First-principles data

* amorphous InGaZnO4 of low density (5.24 g/cm³), O atom (neighbours Ga at 2.01 Å (which has 5 O), Zn at 2.07 Å (5 O), In at 2.16 Å (4 O), In at 2.35 Å (6 O); 2.1 Å from the defect) at an O vacancy (charge +1; the missing O was bonded to 2 In and 1 Ga; nearest metals In at 1.9 Å, In at 2.0 Å, Ga at 2.1 Å, Ga at 2.9 Å and In at 3.5 Å): HSE06 on r²SCAN geometries (remark: a learned potential made the glass; this form is never the stable one in HSE06) l = 0 component of the spin population in the atom's PAW augmentation sphere 0.011 electrons, p-projected spin density integrated over the atomic PAW sphere 0.084 electrons
* amorphous In-Ga-Zn oxide (In:Ga:Zn = 1:2:1), O atom (neighbours Ga at 1.81 Å (which has 4 O), In at 2.18 Å (5 O), In at 2.18 Å (6 O); 2.78 Å from the defect) at an O vacancy (charge +1; the missing O was bonded to 1 In, 1 Ga and 1 Zn; nearest metals In at 1.9 Å, Zn at 2.0 Å, Ga at 2.7 Å, Zn at 3.4 Å and Ga at 3.5 Å): HSE06 on r²SCAN geometries (remark: a learned potential made the glass; it may ionize in a larger cell; this form is never the stable one in HSE06) l = 0 component of the spin population in the atom's PAW augmentation sphere 0.006 electrons, p-projected spin density integrated over the atomic PAW sphere 0.035 electrons
* amorphous 1:3:6 indium-gallium-zinc oxide, Zn atom (neighbours O at 1.87, 1.96 and 1.98 Å; nearest metal Zn at 2.86 Å; 1.7 Å from the defect) with the most spin in its sphere at an O vacancy (charge +1; the missing O was bonded to 1 Ga and 3 Zn; nearest metals Zn at 1.7 Å, Zn at 1.9 Å, Zn at 2.2 Å, Zn at 2.9 Å and Ga at 2.9 Å): r²SCAN (remark: a learned potential made the glass; this form is never the stable one in HSE06) l = 0 component of the spin population in the atom's PAW augmentation sphere 0.037 electrons, p-projected spin density integrated over the atomic PAW sphere 0.042 electrons, d contribution to the atomic spin moment inside the PAW sphere 0.008 electrons
* amorphous 2:3:1 indium-gallium-zinc oxide, O atom (neighbours Ga at 1.83 Å (which has 4 O), Zn at 1.93 Å (5 O), In at 2.09 Å (4 O); 3.13 Å from the defect) at an O vacancy (charge +1; the missing O was bonded to 3 In; nearest metals In at 2.0 Å, In at 2.1 Å, In at 2.5 Å, Zn at 3.4 Å and Ga at 3.5 Å): HSE06 on r²SCAN geometries (remark: a learned potential made the glass; this form is never the stable one in HSE06) l = 0 component of the spin population in the atom's PAW augmentation sphere 0.005 electrons, p-projected spin density integrated over the atomic PAW sphere 0.049 electrons
* amorphous indium gallium oxide with an atomic In:Ga ratio of 2:1, Ga atom (neighbours O at 1.84, 1.88 and 1.89 Å; nearest metal Ga at 3.13 Å; 1.81 Å from the defect) with the most spin in its sphere at an O vacancy (charge +1; the missing O was bonded to 2 In and 2 Ga; nearest metals Ga at 1.8 Å, In at 2.5 Å, Ga at 2.6 Å, In at 2.8 Å and Ga at 3.4 Å): HSE06 on r²SCAN geometries (remark: a learned potential made the glass; it may ionize in a larger cell; this form is never the stable one in HSE06) l = 0 component of the spin population in the atom's PAW augmentation sphere 0.135 electrons, p-projected spin density integrated over the atomic PAW sphere 0.111 electrons, d contribution to the atomic spin moment inside the PAW sphere 0.008 electrons
* amorphous 2:1:2 indium-gallium-zinc oxide, In atom (neighbours O at 2.07, 2.14, 2.15, 2.16 and 2.22 Å; nearest metal Ga at 2.93 Å; 5.01 Å from the defect) at an O vacancy (charge +1; the missing O was bonded to 3 In and 1 Zn; nearest metals In at 2.0 Å, Zn at 2.1 Å, In at 2.2 Å, In at 2.6 Å and Zn at 3.6 Å): r²SCAN (remark: a learned potential made the glass; this form is never the stable one in HSE06) l = 0 component of the spin population in the atom's PAW augmentation sphere 0.002 electrons, p-projected spin density integrated over the atomic PAW sphere 0.000 electrons, d contribution to the atomic spin moment inside the PAW sphere 0.000 electrons
* amorphous gallium zinc oxide with an atomic Ga:Zn ratio of 1:2, Zn atom (neighbours O at 1.84, 1.85 and 1.94 Å; nearest metal Zn at 2.74 Å; 2.49 Å from the defect) at an O vacancy (charge +1; the missing O was bonded to 1 Ga and 2 Zn; nearest metals Zn at 1.7 Å, Ga at 1.9 Å, Zn at 2.5 Å, Zn at 3.4 Å and Zn at 3.4 Å): HSE06 on r²SCAN geometries (remark: a learned potential made the glass; this form is never the stable one in HSE06) l = 0 component of the spin population in the atom's PAW augmentation sphere -0.001 electrons, p-projected spin density integrated over the atomic PAW sphere 0.000 electrons, d contribution to the atomic spin moment inside the PAW sphere 0.003 electrons
* amorphous Ga-Zn oxide (Ga:Zn = 5:1), Ga atom (neighbours O at 1.81, 1.84, 1.85 and 1.91 Å; H at 2.04 Å; nearest metal Zn at 3.04 Å; 2.04 Å from the defect) at interstitial H (charge 0; as H on metal; nearest metals Ga at 2.0 Å, Ga at 2.1 Å, Ga at 2.3 Å, Ga at 2.5 Å and Ga at 3.0 Å): LAK on r²SCAN geometries (remark: a learned potential made the glass; this form is never the stable one in HSE06) l = 0 component of the spin population in the atom's PAW augmentation sphere -0.007 electrons, p-projected spin density integrated over the atomic PAW sphere -0.007 electrons, d contribution to the atomic spin moment inside the PAW sphere 0.010 electrons